DFT results

Calculations on TiRuFe2 (space group No. 123) with revTPSS (remark: not the ground state; doubtful) yield a volume of 13.0 Å³ per atom. Calculations on Sr3Zn (space group No. 123) (biaxial ε_∥ = +1%, (001) plane) with HSE06 hybrid DFT yield a density of states within about 0.2 eV of the Fermi energy of 0.631 states/eV per atom and an avg. Fermi velocity v_F of 5.380 10⁵ m/s. Calculations on Mo2Co (space group No. 140) with r2SCAN meta-GGA yield a density of states within about 0.2 eV of the Fermi energy of 0.997 states/eV per atom, a G_H of 119.6 GPa, a polycrystalline Young's modulus (Hill) of 314.1 GPa, a C11 of 431.0 GPa, a C12 of 218.1 GPa and a C13 of 190.0 GPa. Calculations on HfZrTi2Si8 (space group No. 6) with SevenNet-l3i5 (machine-learned potential) yield a minimum optical phonon frequency ω_min at the Γ point (imaginary modes negative) of 103.5 1/cm. With DFT-LDA, we obtain for Li3AsSe4 (space group No. 215) a density of states within about 0.2 eV of the Fermi energy of 0.374 states/eV per atom. With r2SCAN meta-GGA, we obtain for C7H5BrO2 (space group No. 4) a theoretical minimum direct band gap of 2.486 eV. Calculations on TiMo5 (space group No. 65) with EAM (force field) yield a volume of 15.9 Å³ per atom. With HSE06 hybrid DFT, we obtain for niobium(II) sulfide (NbS) (space group No. 194) (starting from the wurtzite structure) an avg. Fermi velocity v_F of 5.374 10⁵ m/s.